Calculated properties

- atomic P adsorbed on Ni-terminated δ-Ni2Si(100) (axes b < a < c): rev-vdW-DF2 (remark: the surface itself rearranges) smallest bond length between P of the adsorbate and Ni of the surface 2.30 angstrom, smallest bond length between P of the adsorbate and Si of the surface 2.32 angstrom